Computed values

| crystal | system | theory | remark | Bader charge on the attacked B atom [e] | Bader effective charge of the departing N atom [e] | net Bader charge on the reacting molecule's O [e] | net atomic charge of the transferred H from Bader analysis [e] |
|---|---|---|---|---|---|---|---|
| amorphous Si28B24N54C8H10 cell representing SiBCN with 8 at.% H | reaction B-N + CH3OH → B-OCH3 + H-N of one molecule with one B-N bond, at one 1.46 Å bond picked for a low transition state, with the attacked B bonded to 2 N and 1 C, and the leaving N to 1 B and 2 Si at angles of 109° and 114° to the bond, in the product | r²SCAN+rVV10 | the glass is a bond-switching model; the attacked bond doesn't fully break | 2.19 | -2.00 | -1.37 | 0.45 |